DFT results

compound; method; remark; migration barrier of the Re interstitial or interstitialcy (along [001]) [eV]; migration barrier of the Re interstitial or interstitialcy (along [1-30]) [eV]
Re diffusion along the Σ5 (310)[001] symmetric tilt grain boundary in bcc Mo; r2SCAN meta-GGA; this method missed its lab check; 0.78; 0.87